Simulation summary

Crystal, Symmetry, Case, Theory, Remark, E_surf [J m⁻²]
(0 0 1)-oriented orthorhombic cobalt nickel silicide CoNi2Si6 surface, Immm, 17.0 Å thick layer, DFT-LDA, doubtful: it includes the strain energy of another functional's geometry, 1.78